First-principles data

| formula | space group | functional | result |
|---|---|---|---|
| Hg3Zn3S4Te2 | Cm, #8 | DFT-HSE06 | density 6.328 g/cm³; mean distance to the nearest neighbour 2.466 Å; lattice constant a 15.39 Å; lattice constant b 4.192 Å; lattice constant c 9.973 Å; β of the conventional cell 105.6 ° |
| Cd3HgBeSTe4 | Pm, #6 | DFT-r2SCAN | density 5.896 g/cm³; mean distance to the nearest neighbour 2.635 Å; lattice constant a 7.631 Å; lattice constant b 4.419 Å; lattice constant c 18.37 Å; β of the conventional cell 97.89 ° |
| CaHfZrIr2 | I-4m2 | DFT-r2SCAN | density 10.40 g/cm³; mean distance to the nearest neighbour 2.788 Å; mean distance from Hf to its 4 nearest neighbours 2.681 Å; mean distance from Zr to its 4 nearest neighbours 2.681 Å |
| NiPdSi2 | P4mm, #99 | DFT-r2SCAN | density 7.169 g/cm³; mean distance to the nearest neighbour 2.354 Å; mean distance from Ni to its 10 nearest neighbours 2.579 Å; mean distance from Pd to its 10 nearest neighbours 2.605 Å |
| Zn2CuAg | Imma | DFT-r2SCAN | density 8.868 g/cm³; mean distance to the nearest neighbour 2.699 Å; lattice constant a 5.472 Å; lattice constant b 5.520 Å; lattice constant c 7.493 Å; mean distance from Ag to its 12 nearest neighbours 2.715 Å |
| Zn3STeSe | Cc, #9 | DFT-HSE06 | density 5.061 g/cm³; mean distance to the nearest neighbour 2.425 Å; lattice constant a 7.045 Å; lattice constant b 12.21 Å; lattice constant c 7.032 Å; β of the conventional cell 109.4 ° |
| MnPd3PtZn3 | Pmmm, #47 | DFT-r2SCAN | density 11.17 g/cm³; mean distance to the nearest neighbour 2.651 Å; lattice constant a 3.428 Å; lattice constant b 4.079 Å; lattice constant c 8.138 Å; mean distance from Pd to its 12 nearest neighbours 2.733 Å |
| Ru2B3C | Fmm2, #42 | DFT-PBEsol | density 7.885 g/cm³; mean distance to the nearest neighbour 1.856 Å; lattice constant a 5.633 Å; lattice constant b 9.154 Å; lattice constant c 8.057 Å; mean distance from B to its 3 nearest neighbours 1.815 Å |
| Ba3CaMg4Bi8 | I4mm, #107 | DFT-r2SCAN | density 6.855 g/cm³; mean distance to the nearest neighbour 3.181 Å; lattice constant a 6.594 Å; lattice constant c 24.75 Å; mean distance from Ba to its 12 nearest neighbours 3.824 Å; mean distance from Ca to its 12 nearest neighbours 3.764 Å |
| CsRbV2N4 | F-43m, #216 | DFT-PBEsol | density 4.451 g/cm³; mean distance to the nearest neighbour 2.194 Å; lattice constant a 8.250 Å; mean distance from Rb to its 20 nearest neighbours 3.481 Å; mean distance from Cs to its 20 nearest neighbours 3.481 Å |
| Mn2Fe4GeGa | Amm2 | DFT-PBEsol | density 8.699 g/cm³; mean distance to the nearest neighbour 2.448 Å; lattice constant a 4.087 Å; lattice constant b 5.068 Å; lattice constant c 8.766 Å; mean distance from Mn to its 12 nearest neighbours 2.520 Å |
| MgNi6As3P | P-6m2 | DFT-r2SCAN | density 7.416 g/cm³; mean distance to the nearest neighbour 2.356 Å; lattice constant a 6.812 Å; lattice constant c 3.522 Å; mean distance from As to its 6 nearest neighbours 2.397 Å; mean distance from P to its 6 nearest neighbours 2.317 Å |